## nickel nitrate (#205)
r²SCAN+U results
shear modulus: 19 GPa
E-modulus: 50 GPa

## Zr3C2O2 (#166)
DFT (r2SCAN) results
net magnetic moment μ: 0.00 Bohr magnetons per atom

## Ba2ThTe4 (#55), temperature: 300
derived from AMSET without the carriers' screening of phonons (r²SCAN's bands fitted to HSE06's, with spin-orbit coupling), and from the phonons' Boltzmann equation (r²SCAN+rVV10) results
ZT_max (n-type, T = 900 K, κph scaled from 300 K): 0.34

## WOsAl (#107)
DFT (r2SCAN) results
density: 15.40 g/cm³
crystal binding energy relative to isolated atoms: 6.81 eV per atom
electronic density of states at the Fermi level N(EF): 0.434 per eV per atom

## Fe3CoSi4 (#1), (001) face
DFT (r2SCAN) results
specific surface energy: 2.27 J/m2

## MgBe2H6 (#162), temperature: 300
DFT (r2SCAN) results
max. principal κL (300 K, BTE, r2SCAN): 18.99 W/m·K
directionally averaged lattice thermal conductivity κl at 300 K for a monoisotopic composition (Peierls–Boltzmann equation, r2SCAN): 17.05 W/m·K
Γ_4ph/Γ_total of heat-carrying phonons at 300 K (r2SCAN, BTE): 7.2 %
Λ at κ_cum/κL = 0.5 (r2SCAN phonon BTE, 300 K): 72.2 nm
BTE-calculated LTC along the a axis at 300 K using r2SCAN: 14.98 W/m·K
r2SCAN lattice thermal conductivity κL in the b direction at 300 K from the phonon Boltzmann equation: 14.98 W/m·K

## Lu2Pt2BiSb (#122)
r²SCAN+rVV10 results
V/N: 23.2 A^3/atom

## LiGe2Br5 (#12)
r²SCAN+rVV10 results
computed smallest direct band-gap energy Eg,dir: 2.34 eV

## CdGa18P18S (R3)
r²SCANh results
remark: without LO-TO splitting
ω_max(Γ): 402 1/cm

## CuAsTe2 (#9)
r²SCAN+rVV10 results
density: 5.92 g/cm³
crystal binding energy relative to isolated atoms: 2.99 eV per atom

## Cm2Fe3Ge (#166)
DFT (r2SCAN) results
density: 11.67 g/cm³
energy above the lowest-energy combination of other phases: 186 meV atom⁻¹
crystal binding energy relative to isolated atoms: 4.40 eV per atom
electronic density of states at the Fermi level N(EF): 0.32 per eV per atom

## GaCr5Se8 (#12)
DFT (r2SCAN) results
V/N: 21.4 A^3/atom

## gallium tantalate (#30), (112) face
DFT (r2SCAN) results
specific surface energy: 1.36 J/m2

## sulfur (#148), (40-41) face
r²SCAN+rVV10 results
specific surface energy: 0.20 J/m2

## zircon-type lutetium orthovanadate (#141), element: V
r²SCAN+U, harmonic results
single-axis r.m.s. atomic displacement √⟨u²⟩ of V at T = 298 K (r2SCAN with Hubbard U): 0.065 Å

## Hf4ZrAl3C7 (#194)
DFT (r2SCAN) results
minimum plasma frequency over all directions: 0.33 eV
ħω_p (largest principal component): 3.73 eV
ωp,a: 3.73 eV
ωp,b: 3.73 eV
ωp (E ∥ c): 0.33 eV
rms group velocity of electrons at the Fermi energy: 8.33 10⁵ m/s